{"compound": "PtSnZr", "space_group": "F-43m, #216", "system": "temperature: 300", "method": "Boltzmann equation in PET-MAD (on a structure that the potential relaxed and DFT didn't)", "Tr(κL)/3 at 300 K (BTE, ML interatomic potential) [W/(m K)]": 12.90, "BTE-calculated κ_latt in the direction of easiest heat flow at 300 K (ML interatomic potential) [W/(m K)]": 12.90, "min. principal κL (300 K, BTE, MLIP) [W/(m K)]": 12.9, "max-to-min anisotropy ratio of the phonon thermal conductivity at 300 K from BTE calculations with a machine-learned force field": 1.00, "mean phonon thermal conductivity κph at 300 K for isotopically pure material (Boltzmann transport, machine-learned force field) [W/(m K)]": 13.40, "average phonon linewidth as a percentage of frequency at 300 K from a BTE calculation with a machine learning potential (MLP) [%]": 0.5}
{"compound": "B2LiNbO6", "space_group": "R-3, #148", "method": "r2SCAN", "crystal density [g/cm^3]": 3.67, "energy relative to competing phases [meV atom⁻¹]": 69, "cohesion energy [eV per atom]": 6.38}
{"compound": "double perovskite NdO6Sr2Ta", "method": "r2SCAN", "remark": "without LO-TO splitting", "maximum zone-center phonon frequency (no LO-TO splitting) [cm⁻¹]": 780}
{"compound": "CsCu3NiTe3", "space_group": "Pmm2, #25", "method": "r2SCAN+rVV10", "remark": "the magnetic order is undecided", "magnetic moment per atom [μ_B/atom]": 0.05}
{"compound": "PtTe2Y2", "space_group": "R-3m, #166", "method": "r2SCAN+rVV10", "E_form [eV per atom]": -1.17}
{"compound": "Bi3Lu3Zr2", "space_group": "P6_3/mcm, #193", "method": "PBE", "E_form [eV per atom]": -0.52}
{"compound": "Al2BaF8", "space_group": "I4/mmm, #139", "method": "HSE06", "theoretical band gap [eV]": 9.34}
{"compound": "Ca2AsI", "space_group": "R-3m", "method": "HSE06+D3", "E_form [eV per atom]": -1.62}
{"compound": "LiMo2O8Sc", "space_group": "P-3m1, #164", "method": "DD-r2SCANH with spin-orbit coupling", "theoretical band gap [eV]": 6.52}
{"compound": "Cs2SnF4", "space_group": "Fmm2", "method": "r2SCAN", "electronic dielectric permittivity εel (r2SCAN meta-GGA)": 2.45}
{"compound": "CaS4Sb2", "space_group": "R-3m, #166", "method": "r2SCAN+rVV10", "conduction-band density of states effective mass [m_0]": 0.80, "electron effective mass in the lightest direction [m_0]": 0.22, "energy separation to the next conduction band at the CBM [eV]": 0.35, "m*_DOS,h [m_0]": 1.48, "smallest principal effective mass of holes [m_0]": 1.14, "mh* along the heaviest direction [m_0]": 1.36}
{"compound": "Rb2KLuF6", "space_group": "P21/c", "method": "HSE06", "theoretical Eg^dir [eV]": 8.47}
{"compound": "PdPt3S4", "space_group": "Cmmm, #65", "method": "r2SCAN+rVV10", "crystal density [g/cm^3]": 9.20, "energy relative to competing phases [meV atom⁻¹]": 6, "cohesion energy [eV per atom]": 4.89}
{"compound": "HfInN4Ta", "space_group": "Ima2, #46", "method": "r2SCAN, of the electrons alone, at long wavelengths", "optical refractive index": 2.875, "Δn": 0.082}
{"compound": "B4BeLiN5", "space_group": "Pbcm, #57", "method": "r2SCAN+rVV10", "E_form [eV per atom]": -1.29}
{"compound": "LiSbTe2", "space_group": "R-3m", "method": "HSE06+D3", "theoretical band gap [eV]": 0.88}